[ωB97X-D3(BJ)] gaseous Ir(thd)(CO)⁺, doublet, cation of: carbonyl(2,2,6,6-tetramethyl-3,5-heptanedionato)iridium: shortest Ir-O distance (center to ligand) = 1.939 Å, longest Ir-O distance (center to ligand) = 1.962 Å, Ir-C distance (center to ligand) = 1.924 Å, smallest C-Ir-O angle = 89 degrees, largest C-Ir-O angle = 177 degrees, O-Ir-O angle = 95 degrees
[ωB97X-D3(BJ)] gaseous Ir(OMe)3⁺, doublet, cation of: trimethoxoiridium: shortest Ir-O distance (center to ligand) = 1.788 Å, longest Ir-O distance (center to ligand) = 1.803 Å, smallest O-Ir-O angle = 116 degrees, largest O-Ir-O angle = 122 degrees
[ωB97X-D3(BJ)] gaseous IrO2(OH)⁺, doublet, cation of: hydroxodioxoiridium: shortest Ir-O distance (center to ligand) = 1.655 Å, longest Ir-O distance (center to ligand) = 1.802 Å, smallest O-Ir-O angle = 117 degrees, largest O-Ir-O angle = 124 degrees
[ωB97X-D3(BJ)] gaseous IrO2I2⁺, singlet, rearranged, cation of: diiododioxoiridium: shortest Ir-O distance = 1.658 Å, shortest Ir-I distance = 2.527 Å
[ωB97X-D3(BJ)] gaseous Ir(OAc)⁻, doublet, rearranged, anion of: (acetato)iridium (remark: a ground state's spin is unsure): shortest Ir-O distance = 1.978 Å